{"compound": "YAl", "space_group": "Cmcm, #63", "method": "r2SCAN meta-GGA", "calculated band gap [eV]": 0.00}
{"compound": "MgHfZn", "space_group": "P4/nmm", "system": "(100) surface, 9.6 Å film", "method": "optB88-vdW", "calculated band gap [eV]": 0.00}
{"compound": "Ti₂PdSi₂", "space_group": "P4/mbm, #127", "system": "(100)-oriented surface, 12.4 Å thick", "method": "r2SCAN meta-GGA", "calculated band gap [eV]": 0.00}
{"compound": "MnCo₃Ga₂", "space_group": "Cmmm, #65", "system": "(010)-oriented surface, 17.8 Å thick", "method": "HSE06 hybrid DFT", "calculated band gap [eV]": 0.00}